Simulation summary

Calculations on AgSn in Amm2, No. 38 with r2SCAN yield a density of electronic states g(E) within roughly 0.2 eV on either side of the Fermi level of 0.308 states/eV per atom.
With PBEsol, we obtain for MgCrO4 in I41/amd, No. 141 a direction-averaged hole mass mh (harmonic mean) of 3.576 m_0.